First-principles data

When TaCu2 (space group I4/mmm) is calculated with DFT (PBEsol), the formation energy is 0.09 eV per atom.